DFT results

Compound & Space group & Case & Functional & V/N [Å³/atom] \\
\hline
monoclinic ZrTaVSi$_6$ & P2 & -0.75% uniaxial deformation along [010] & PET-MAD-S 1.6 (machine-learned potential) & 14.3 \\